Simulation summary

r2SCAN predicts that a (01-15) slab of KLaTh$_{2}$Te$_{4}$ (No. 166) has a work function of 2.6 eV.